DFT results

Formula; Symmetry; System; Functional; Change of the cell's net moment with one He atom added [μB]
monoclinic Na₂GeO₃; Cc, #9; He at an interstitial site; r²SCAN; 0.00